Simulation summary

Task: estimate the PBE+D3(BJ) result for Sb2S3 in C2/m, no. 12.
Answer: mean spacing of the layers 8.956 Å